Computed values

| Crystal | Space group | System | Theory | Energy of the lowest-lying plasmon mode for the most conducting or the mean polarization [eV] |
|---|---|---|---|---|
| Au2Sb4Te3 | P-3m1 | wavelength: 633, thickness: 10 | PBEsol, for the best-conducting or the mean polarisation | 16.65 |